Relaxed structures from a DFT study of Mo substituting for Co at the coincidence interface of Si-terminated CoSi2(111) with Ta-terminated WC-type TaN(0001)

They can include metastable forms and reference structures, such as a clean host or a free molecule. Learned potentials proposed many of the starting structures, and made any amorphous part.

A slab (Co34MoN36Si70Ta48), relaxed in r2SCAN with the first 45 atoms held:
189
Lattice="9.3964 3.255 0 -7.5171 6.51 0 0 0 37.41" pbc="T T F"
N -0.974 2.744 13.722
N -3.788 3.32 13.722
N 6.529 3.841 13.749
N 0.934 4.908 13.749
N -1.882 5.469 13.722
N -4.71 6.039 13.749
N -0.03 0.044 13.817
N 4.682 1.687 13.768
N 1.865 2.205 13.768
N 3.722 4.386 13.768
N 2.799 7.108 13.817
N -0.016 7.635 13.817
Ta -1.312 1.146 15.223
Ta 0.571 3.227 15.17
Ta -2.215 3.844 15.227
Ta -5.002 4.412 15.223
Ta 5.255 4.995 15.17
Ta -0.329 5.974 15.223
Ta -3.073 6.565 15.17
Ta 1.574 0.55 15.258
Ta 6.261 2.263 15.258
Ta 3.423 2.759 15.314
Ta 2.434 5.465 15.258
Ta 1.544 8.184 15.473
Si -0.207 0.553 17.38
Si 5.188 3.728 17.352
Si 1.702 3.803 17.352
Si 3.328 7.006 17.38
Si -0.368 7.228 17.38
Si -4.138 7.257 17.352
Si -2.215 3.844 17.686
Co -0.345 2.753 17.779
Co 7.234 2.831 17.846
Co -5.937 5.933 17.846
Co -2.204 6.009 17.779
Co 1.456 6.023 17.846
Co 5.302 6.026 17.779
Co 3.423 2.759 18.279
Si 1.526 1.652 18.813
Si -0.294 4.922 18.784
Si 7.155 4.897 18.784
Si -4.108 4.968 18.784
Si 3.413 4.956 18.813
Si -2.187 8.18 18.813
Si 1.544 8.184 18.778
Mo -2.523 2.212 4.589
Ta 1.547 0.584 6.501
Ta -1.254 1.113 6.526
Ta 6.241 2.212 6.476
Ta 3.417 2.759 6.498
Ta 0.608 3.303 6.472
Ta -2.209 3.87 6.52
Ta -5.038 4.391 6.474
Ta 5.278 4.92 6.523
Ta 2.478 5.47 6.501
Ta -0.335 6.021 6.499
Ta -3.152 6.564 6.497
Ta 1.549 8.181 6.505
N 0.006 0.02 8.006
N 4.675 1.677 7.969
N 1.857 2.214 7.969
N -0.96 2.759 7.971
N -3.783 3.304 7.971
N 6.555 3.842 7.974
N 3.699 4.375 8
N 0.917 4.931 7.969
N -1.893 5.511 7.997
N -4.72 6.016 7.97
N 2.795 7.099 7.974
N -0.019 7.644 7.974
Ta 1.546 0.586 9.413
Ta -1.272 1.127 9.415
Ta 6.244 2.22 9.406
Ta 3.42 2.758 9.41
Ta 0.602 3.3 9.399
Ta -2.214 3.849 9.406
Ta -5.033 4.386 9.403
Ta 5.297 4.928 9.41
Ta 2.48 5.472 9.413
Ta -0.333 6.019 9.41
Ta -3.153 6.562 9.405
Ta 1.547 8.182 9.424
N -0.022 0.04 10.882
N 4.679 1.68 10.865
N 1.859 2.214 10.865
N -0.963 2.755 10.857
N -3.784 3.306 10.857
N 6.554 3.841 10.863
N 3.729 4.385 10.868
N 0.919 4.929 10.861
N -1.896 5.475 10.859
N -4.722 6.015 10.862
N 2.794 7.103 10.879
N -0.017 7.644 10.879
Ta 1.541 0.589 12.331
Ta -1.28 1.123 12.32
Ta 6.244 2.214 12.33
Ta 3.423 2.759 12.331
Ta 0.607 3.297 12.303
Ta -2.215 3.844 12.299
Ta -5.039 4.396 12.319
Ta 5.297 4.929 12.304
Ta 2.484 5.475 12.331
Ta -0.325 6.015 12.32
Ta -3.152 6.562 12.304
Ta 1.544 8.184 12.376
Si -0.338 2.75 20.258
Si 7.19 2.763 20.269
Si -5.971 6.007 20.269
Si -2.202 6.015 20.259
Si 1.539 6.019 20.268
Si 5.298 6.024 20.26
Si 3.425 2.76 20.471
Co -4.085 4.933 21.032
Co -0.335 4.921 21.028
Co 7.179 4.934 21.03
Co 1.546 8.185 21.038
Co 1.51 1.654 21.071
Co 3.424 4.973 21.07
Co -2.179 8.163 21.069
Si -0.36 0.578 21.846
Si -2.213 3.844 21.83
Si 1.538 3.848 21.842
Si 5.31 3.85 21.839
Si -4.091 7.091 21.846
Si -0.31 7.08 21.841
Si 3.429 7.13 21.847
Si -0.331 4.928 23.348
Si 1.549 1.674 23.38
Si -4.089 4.928 23.356
Si 3.428 4.936 23.377
Si 7.184 4.933 23.352
Si -2.204 8.183 23.376
Si 1.546 8.19 23.362
Co -0.337 0.596 24.14
Co -2.209 3.844 24.122
Co 1.548 3.848 24.129
Co 5.308 3.845 24.124
Co -4.084 7.094 24.138
Co -0.327 7.092 24.13
Co 3.424 7.107 24.141
Si -0.331 2.762 24.896
Si 3.428 2.758 24.891
Si 7.185 2.757 24.886
Si -5.972 6.019 24.89
Si -2.208 6.009 24.896
Si 1.55 6.014 24.902
Si 5.305 6.016 24.882
Si -0.33 0.605 26.445
Si -2.216 3.845 26.417
Si 1.555 3.834 26.418
Si 5.309 3.842 26.427
Si -4.071 7.091 26.442
Si -0.319 7.103 26.421
Si 3.416 7.092 26.445
Co -0.335 2.783 27.211
Co 3.429 2.757 27.192
Co 7.189 2.754 27.188
Co -5.967 6.015 27.186
Co -2.179 6.006 27.212
Co 1.536 5.993 27.215
Co 5.31 6.014 27.186
Si 1.548 1.666 27.962
Si -4.09 4.936 27.956
Si -0.325 4.926 27.982
Si 3.441 4.926 27.965
Si 7.185 4.917 27.957
Si -2.212 8.19 27.963
Si 1.561 8.181 27.96
Si 3.442 2.749 29.484
Si -0.339 2.803 29.496
Si 7.193 2.769 29.482
Si -5.963 6.013 29.489
Si -2.162 6.007 29.494
Si 1.523 5.978 29.498
Si 5.298 6.008 29.482
Co -4.033 4.972 30.249
Co 1.49 1.69 30.256
Co 3.407 4.944 30.26
Co 7.216 4.94 30.25
Co 1.569 8.118 30.253
Co -2.206 8.153 30.258
Si -0.336 0.514 30.889
Si -2.31 3.783 30.906
Si 1.658 3.777 30.913
Si 5.311 3.843 30.897
Si -4.144 7.143 30.892
Si 3.502 7.128 30.89
Si -0.322 7.221 30.915
